[HSE06] Sr2AlGeAs (P21/m, no. 11): shortest distance between two atoms = 2.367 Å
[r2SCAN] Sr3Cu4Al2 (C2/m): shortest distance between two atoms = 2.469 Å